We ran r2SCAN on the (10-10) surface of ZrCuGa (P63/mmc) (ending in CuGa over 2 Zr) and found that its tensile surface stress averaged over directions is 3.0 N/m. We ran r2SCAN on the (100) surface of NdPt (Pnma) (ending in Pt over Nd) and found that its tensile surface stress averaged over directions is 0.6 N/m. When the (110) facet of epsilon-Cu3Sn (Cmcm) (outermost layer CuSn, subsurface 2 Cu, CuSn and 2 Cu) is calculated with r2SCAN, the tensile surface stress averaged over directions is 1.4 N/m. When the (10-11) facet of AgScS2 (P-3m1) (outermost layer a half-occupied layer of Ag, subsurface S) is calculated with r2SCAN, the tensile surface stress averaged over directions is 0.4 N/m. When the (001) facet of Zr3Cr2Ga6 (Pmmn) (outermost layer 2 Ga, subsurface 2 Zr, 2 Ga and Zr) is calculated with r2SCAN, the tensile surface stress averaged over directions is 0.3 N/m. We ran r2SCAN on the (100) surface of Ti3Cu3O (Fd-3m) (ending in half a plane of Cu2O2 over 2 Cu) and found that its tensile surface stress averaged over directions is 1.3 N/m. We ran r2SCAN on the (0001) surface of Y5Tl3 (P63/mcm) (ending in half a plane of Y over Y3Tl3) and found that its tensile surface stress averaged over directions is 0.2 N/m. When the (101) facet of LaRh2Si2N (I4/mmm) (outermost layer a half-occupied layer of La, subsurface Rh) is calculated with r2SCAN, the tensile surface stress averaged over directions is 0.6 N/m. When the (110) surface of Ta2MoO6 (C2/m) (ending in O over O and Ta) is calculated with r2SCAN, the tensile surface stress averaged over directions is -0.4 N/m. When the (201) facet of Y4PTe3 (Cmmm) (outermost layer Y, subsurface Y2PTe3) is calculated with r2SCAN+rVV10, the tensile surface stress averaged over directions is 1.6 N/m. When the (101) facet of BiSbTe (Pnma) (outermost layer BiTe, subsurface Te) is calculated with r2SCAN+rVV10, the tensile surface stress averaged over directions is 0.5 N/m. When the (010) facet of Ti5TaC6 (C2/m) (outermost layer Ti2C2, subsurface TiTaC2) is calculated with r2SCAN, the tensile surface stress averaged over directions is 0.7 N/m. We ran r2SCAN on the (114) facet of Sr2Mn3Sb2O2 (I4/mmm) (outermost layer a half-occupied layer of Mn, subsurface SrSb) and found that its tensile surface stress averaged over directions is 0.5 N/m. We ran r2SCAN on the (101) facet of NiZn4 (I4/m) (outermost layer Zn, subsurface Zn and Ni) and found that its tensile surface stress averaged over directions is 1.9 N/m. We ran r2SCAN on the (101) facet of BaIr2B2 (I4/mmm) (outermost layer B, subsurface Ir) and found that its tensile surface stress averaged over directions is -1.0 N/m. When the (100) facet of La2Ni5C3 (P4/mbm) (outermost layer Ni, subsurface La) is calculated with r2SCAN, the tensile surface stress averaged over directions is 2.0 N/m. We ran r2SCAN+rVV10 on the (101) facet of Ba2O (P4/nmm) (outermost layer Ba, subsurface O) and found that its tensile surface stress averaged over directions is 0.6 N/m. When the (101) surface of Ho3PON4 (I4/mcm) (ending in half a plane of ON2 over Ho, N, HoP, N, Ho, ON2 and Ho) is calculated with r2SCAN (remark: 4f levels left out), the tensile surface stress averaged over directions is 1.6 N/m. We ran r2SCAN on the (20-1) facet of monoclinic Cr3Se4 (outermost layer Se, subsurface Cr) and found that its tensile surface stress averaged over directions is 1.0 N/m. When the (100) facet of Mg2Ir5GaB2 (P4/mbm) (outermost layer Ir, subsurface Mg) is calculated with r2SCAN, the tensile surface stress averaged over directions is 2.4 N/m. We ran r2SCAN on the (20-1) facet of Cu2HfTe3 (C2/m) (outermost layer Te, subsurface Te and Hf) and found that its tensile surface stress averaged over directions is 0.4 N/m. When the (114) facet of Y3ScIn12 (P4/mmm) (outermost layer Y3ScIn12, subsurface Y3ScIn12) is calculated with r2SCAN, the tensile surface stress averaged over directions is 2.0 N/m. When the (010) facet of Ba2RuOF6 (Cc) (outermost layer F, subsurface F and Ba) is calculated with r2SCAN, the tensile surface stress averaged over directions is 0.5 N/m. We ran r2SCAN+rVV10 on the (100) facet of SmTe2 (samarium ditelluride) (P4/nmm) (outermost layer a half-occupied layer of SmTe2, subsurface SmTe2) and found that its tensile surface stress averaged over directions is 0.7 N/m. We ran r2SCAN on the (100) facet of Cu2ZnSiTe2Se2 (Fmm2) (outermost layer a half-occupied layer of Cu, subsurface Se) and found that its tensile surface stress averaged over directions is 0.1 N/m. When the (10-11) facet of YMn6Ge6 (P6/mmm) (outermost layer 2 Ge, subsurface 3 Mn) is calculated with r2SCAN, the tensile surface stress averaged over directions is 0.4 N/m. We ran r2SCAN on the (001) facet of Sr2ZnRuO6 (C2/m) (outermost layer a half-occupied layer of Zn, subsurface O) and found that its tensile surface stress averaged over directions is -0.7 N/m. We ran r2SCAN on the (001) facet of MgHf5N6 (C2/m) (outermost layer a half-occupied layer of MgHf2, subsurface 3 N) and found that its tensile surface stress averaged over directions is -0.9 N/m. When the (010) surface of NH4LiSO4 (Pna21) (ending in H over H, NO and 2 H) is calculated with r2SCAN, the tensile surface stress averaged over directions is 0.0 N/m. We ran r2SCAN+rVV10 on the (011) facet of K6ZnBi5 (Pmmn) (outermost layer K, subsurface KBi and K) and found that its tensile surface stress averaged over directions is 0.1 N/m. We ran r2SCAN on the (101) facet of SrNi2Ge2 (I4/mmm) (outermost layer a half-occupied layer of Sr, subsurface Ni) and found that its tensile surface stress averaged over directions is 1.0 N/m. We ran r2SCAN on the (010) facet of RhSi (rhodium silicide) (P2_1/c) (outermost layer RhSi, subsurface RhSi) and found that its tensile surface stress averaged over directions is 2.9 N/m.